Computed values

| formula | system | method | remark | net s spin on the atom (in its PAW sphere) [electrons] | net p spin on the atom (in its PAW sphere) [electrons] |
|---|---|---|---|---|---|
| InGaZnO<sub>4</sub> in a low-density amorphous state at 4.75 g/cm³ | O atom (neighbours Ga at 1.84 Å (which has 4 O), Ga at 1.88 Å (3 O), In at 2.16 Å (5 O); 2.53 Å from the defect) at an O vacancy holding one H (charge 0; as H on metal; the missing O was bonded to 2 In and 1 Ga; nearest metals Ga at 1.8 Å, In at 2.2 Å, In at 2.4 Å, Ga at 3.3 Å and Zn at 3.3 Å) | HSE06 on r2SCAN geometries | a learned potential made the glass; it may ionize in a larger cell; this form is never the stable one in HSE06 | 0.021 | 0.043 |